Computed values

## cubic Mn4Ni3Co (Im-3m)
r2SCAN results
N(E) within ~0.4 eV of EF: 0.270 states/eV per atom
spin polarization around the Fermi energy: 12.11 %
maximum atom-resolved spin moment: 3.687 Bohr magnetons

## trigonal CuLi2As (P-3m1), substitutional Na impurity at the Li site, 1 out of 36
LDA results
N(E) within ~0.4 eV of EF: 0.065 states/eV per atom

## Mn2Al5 (R-3m)
mTASK results
N(E) within ~0.4 eV of EF: 0.344 states/eV per atom

## rhombohedral Zn3RuLa2 (R-3m), neutral Zn antisite on the La site, supercell size: 24 atoms
LDA results
N(E) within ~0.4 eV of EF: 0.684 states/eV per atom

## NiAs-type AlP (P6_3/mmc), substitutional N impurity at the P site, 1 out of 24
HSE06 results
remark: doubtful
N(E) within ~0.4 eV of EF: 0.104 states/eV per atom

## cubic Co2Ta (Fd-3m), substitutional Sc impurity at the Ta site, 1 out of 8
HSE06 results
remark: doubtful: the cells may be in different spin or electronic states, so their differences needn't come from the stated change
N(E) within ~0.4 eV of EF: 0.505 states/eV per atom
spin polarization around the Fermi energy: 21.43 %
net magnetic moment of the simulation cell (spin only): 29.67 Bohr magnetons
maximum atom-resolved spin moment: 2.103 Bohr magnetons

## cubic SnPd2Zr (Fm-3m)
mBEEF results
N(E) within ~0.4 eV of EF: 0.433 states/eV per atom

## tetragonal Ga2InPtLa (P4/nmm), neutral vacant Pt site, supercell size: 30 atoms
optB88-vdW results
N(E) within ~0.4 eV of EF: 0.421 states/eV per atom

## MoSi2-type Ti2Pd (I4/mmm), Pt substituting for Ti, 1 in 18
GAM results
N(E) within ~0.4 eV of EF: 0.937 states/eV per atom

## trigonal Al2Mo3Nb3C4 (P3m1), neutral vacant Al site (next to 6 Al and 6 Mo), supercell size: 48 atoms
PBEsol results
N(E) within ~0.4 eV of EF: 0.470 states/eV per atom

## rhombohedral BiCu4P10 (R3m)
PBEsol results
N(E) within ~0.4 eV of EF: 0.154 states/eV per atom

## rhombohedral La8AsTe4S3 (R-3m), neutral Te antisite on the S site, supercell size: 32 atoms
PBEsol results
N(E) within ~0.4 eV of EF: 0.496 states/eV per atom